First-principles data

- ZnIr2B2 (I4/mmm), (001) slab: PBE specific surface energy 1.92 J/m2
- Th2N2S (P-3m1): HSE06 calculated minimum direct energy gap 2.61 eV
- PdHf2 (I4/mmm), (101) slab: PBE specific surface energy 1.97 J/m2
- Pt/Co3/Rh1/Ag1 at −2.5% strain: spin-polarised PBEsol work function Φ 4.78 eV, work per unit area to detach the cap 5.46 J/m2
- InLuBaTe4 (Pnma): r²SCAN+rVV10 volume 33.6 A^3/atom
- Pb2BF6Cl (Cm): HSE06+D3 heat of formation -2.48 eV/atom
- HgBiO2Cl (P21/m): r²SCAN+rVV10 heat of formation -1.05 eV/atom
- RbH (Pm-3m): the study of doping limits (r²SCAN, against HSE06's band edges) p-type doping limit above the VBM 1.39 eV, n-type doping limit below the conduction band minimum 0.83 eV